Calculated properties

crystal & functional & shortest nearest-neighbour distance across the interface [Å] & interface dipole potential step ΔV [eV] \\
\hline
cubic Nb$_3$Au(110)/rhombohedral lanthanum aluminate (11$\bar{2}$0) & r2SCAN+rVV10 & 2.04 & 0.90 \\
monoclinic titanium monoxide (20$\bar{1}$)/hexagonal ScAl$_3$C$_3$(0001) & r2SCAN+rVV10 & 2.05 & 0.42 \\
rhombohedral antimony(0001)/cubic magnesium silicide (111) & r2SCAN+rVV10 & 2.90 & 1.22 \\
hexagonal Pt$_2$B(0001)/orthorhombic yttrium scandate (001) & r2SCAN+rVV10 & 2.07 & 1.74 \\